First-principles data

r2SCAN meta-GGA run on Ca3Ce2ZrN6 (space group C2/m), at 600 K finished: 100 × F_cubic/F_harmonic at classical thermal displacements = 17, percent 4-phonon contribution to τ⁻¹ of heat-carrying phonons = 14, 100 × κ_C/(κ_P + κ_C) = 20
r2SCAN meta-GGA run on RbOH·H2O (space group Cmc2_1, orthorhombic) finished: powder SHG coefficient = 0.42 pm/V, max. d_SHG (all polarizations parallel) = 0.56 pm/V, Miller's ratio = 0.188 pm/V
r2SCAN meta-GGA run on anatase HfO2 (space group I41/amd), at 600 K finished: median MFP of heat-carrying phonons = 16 nm, median group velocity v_g of the heat carriers = 2.8 km s⁻¹, median relaxation time τ of the heat carriers = 4.6 ps
r2SCAN and r2SCAN+rVV10 run on Ba2MgZrS5 (space group Cmc21) finished: static k value = 30